* hexagonal SrAg$_{3}$Ga$_{2}$ in P6/mmm, Sr$_{\mathrm{i}}^{0}$ center, pure-element reservoirs, 36-atom supercell: DFT-HSE06 (remark: doubtful: it includes the strain energy of another functional's geometry) defect formation enthalpy ΔH$_{f}$ 2.39 eV
* orthorhombic CrIr$_{5}$ in Amm2, V$_{\mathrm{Cr}}^{0}$ center, 36-atom supercell: DFT-PBEsol electronic DOS in a window of about ±0.4 eV centered on the Fermi energy 0.922 states/eV per atom
* tetragonal HfTi$_{2}$Zn$_{3}$ in P4/mmm, (101) facet, t$_{film}$ = 12.0 Å: DFT-r2SCAN vacuum work function 3.89 eV
* monoclinic CoPdAs$_{6}$ in C2/m, V$_{\mathrm{Pd}}^{0}$ center, 32-atom supercell: DFT-r2SCAN mean outward displacement of first-shell atoms from the defect site -0.112 angstrom, largest atomic shift in the host crystal 0.179 angstrom
* monoclinic Ni$_{4}$Au$_{2}$Sn$_{7}$ in C2/m, (100) facet, t$_{film}$ = 19.7 Å: r2SCAN+rVV10 vacuum work function 4.61 eV
* NbAu2 in P6/mmm, In substituting for Nb, 1 in 9: r2SCAN+SOC (remark: doubtful) ΔE$_{sub}$ 1.09 eV
* tetragonal Zr$_{4}$WZn$_{3}$ in P4/mmm, (110) facet, t$_{film}$ = 11.8 Å: DFT-PBEsol theoretical electronic band gap 0.00 eV
* Y3PtAl3Si2 in P-62m: r2SCAN+SOC electronic DOS in a window of about ±0.4 eV centered on the Fermi energy 0.356 states/eV per atom
* Ti4InBiN2 in P-6m2, P substituting for N, 1 in 8: DFT-HSE06 electronic DOS in a window of about ±0.4 eV centered on the Fermi energy 0.461 states/eV per atom
* Ti2RhSi2 in P4/mbm, neutral Rh vacancy, 30-atom cell, from the pure elements: MS-PBEl (remark: doubtful: it includes the strain energy of another functional's geometry) defect formation enthalpy ΔH$_{f}$ 3.79 eV
* tetragonal LiAl$_{3}$In$_{2}$S$_{4}$Se$_{4}$ in P$\bar{4}$: DFT (LDA) (remark: doubtful: it includes the strain energy of another functional's geometry) alloy formation enthalpy from the P$\bar{4}$2m parent compounds LiIn$_{5}$S$_{4}$Se$_{4}$ and LiAl$_{5}$S$_{4}$Se$_{4}$ 4.295 meV atom⁻¹
* tetragonal MoFeIr$_{6}$ in P4/mmm, V$_{\mathrm{Mo}}^{0}$ center, 32-atom supercell: r2SCAN+rVV10 (remark: not the ground state) electronic DOS in a window of about ±0.4 eV centered on the Fermi energy 0.776 states/eV per atom, near-E$_{F}$ spin polarization 13.29 %, max. atomic spin moment m$_{s}$ 3.360 μ_B
* Ti2PS2 in R-3m, sheet, 1 layer: rVV10 E$_{f}$ -1.22 eV/atom
* tetragonal BaMn$_{2}$Ge$_{2}$ in I4/mmm: HISS theoretical electronic band gap 0.00 eV
* tetragonal ZrS in P4/nmm, (100) facet, t$_{film}$ = 8.9 Å: DFT-PBEsol theoretical electronic band gap 0.00 eV [experimental value: bulk ZrS (NaCl type, Fm-3m): band gap 0 eV (a metal, no gap)]
* triclinic AlBAs$_{2}$ in P1: PBEsol+D3(BJ) theoretical largest spacing between adjacent energy levels near the Fermi level 0.567 eV, theoretical ε(lowest unoccupied) − ε(highest occupied) 0.567 eV
* monoclinic ordered Mg$_{1.5}$Zn$_{0.5}$SnO$_{3}$ in Pm, Sb$_{\mathrm{Sn}}$ center (site 1 of 2), substitution level 1/4: r2SCAN+D3(BJ) (remark: doubtful) ΔE$_{sub}$ 1.68 eV
* Sr2ZnNBi in P21/m, (010) surface, 4.2 Å film: DFT-r2SCAN theoretical electronic band gap 0.60 eV
* tetragonal Sn$_{3}$PbSi$_{2}$ in I$\bar{4}$m2: r2SCAN+rVV10 volume per atom 30.4 Å3/atom
* monoclinic ordered In$_{0.25}$Al$_{0.75}$P$_{0.5}$As$_{0.5}$ in Cm, Sb$_{\mathrm{P}}$ center (next to 3 Al and 1 In), substitution level 1/8: DFT-r2SCAN ΔE$_{sub}$ 1.05 eV
* tetragonal HfCuAl$_{5}$ in P4/mmm, V$_{\mathrm{Hf}}^{0}$ center, 28-atom supercell: r2SCAN+SOC electronic DOS in a window of about ±0.4 eV centered on the Fermi energy 0.350 states/eV per atom
* tetragonal RhPdZnAl in P4mm, (110) facet, t$_{film}$ = 10.7 Å: DFT-r2SCAN electronic DOS in a window of about ±0.2 eV centered on the Fermi energy 0.316 states/eV per atom
* orthorhombic Ca$_{6}$Zn$_{5}$Sn in Immm, (100) facet, t$_{film}$ = 7.7 Å: DFT-r2SCAN vacuum work function 3.20 eV
* tetragonal CrPd$_{4}$ in I4/m, (110) facet, t$_{film}$ = 4.3 Å: r2SCAN+SOC (remark: not the ground state) electronic DOS in a window of about ±0.2 eV centered on the Fermi energy 1.010 states/eV per atom, max. atomic spin moment m$_{s}$ 3.491 μ_B, largest orbital moment magnitude on any atom 0.050 μ_B